Computed values

α-quartz silicon dioxide, boron dopant on a silicon site (BSi), in the growth that favours it most, with chemical potentials relative to the elements of -4.7 eV for B and -6.86 eV for Si by r²SCAN with HSE06 band edges (remark: not converged with the cell's size; not checked against measurements) → defect formation energy at the valence band maximum (q = +2) 1.93 eV
reaction Ru(acac)2(CO)* → Ru(acac)(CO)* + acac* on Ru(0001), acac: acetylacetonate by rev-vdW-DF2 → Ru-O separation at the saddle point for the dissociating bond 2.95 Å, ν‡ (magnitude of the imaginary frequency, fixed slab) 66 cm-1, net QTAIM charge on the adsorbate in the transition state -1.01 e, zero-point energy correction to the forward activation energy -0.02 eV